NaLiB2O4 (space group P21/c), compare: mixture; DFT-LDA; volume V calculated within the local density approximation (LDA): 9.23 A^3/atom; E_f (LDA): -2.559 eV/atom
HgTaS2 (space group R-3m); r2SCAN+D3; net spin moment: 0.00 μ_B/atom
Cs2PtPo2 (space group Immm); HSE; calculated direct gap Eg^dir: 1.97 eV
TcAs (space group Pnma); r²SCAN; density ρ: 9.40 g/cm³; energy of cohesion: 4.80 eV/atom; density of states at the Fermi energy: 0.90 per eV per atom
CrSbF8 (space group Cmcm); r2SCAN+U (remark: the magnetic order is undecided); net spin moment: 0.30 μ_B/atom
W2OsB2 (space group P4/mnc); r²SCAN; E_f: -0.25 eV/atom
U9B2N9 (space group Cmmm), NSP calculation; r²SCAN; average volume per atom: 13.4 A^3/atom
EuY2O4 (space group Fd-3m); r²SCAN; average volume per atom: 16.5 A^3/atom
Cs2NaPdCl6 (space group I4/mmm); r2SCAN+rVV10; average volume per atom: 27.2 A^3/atom
LuSiO2N (space group P21); r²SCAN; average volume per atom: 11.9 A^3/atom
MS2-LiB (space group P63/mmc); GGA-PBE; incompressibility: 36 GPa
IrTe6I3 (space group R-3c); HSE; calculated Eg: 1.34 eV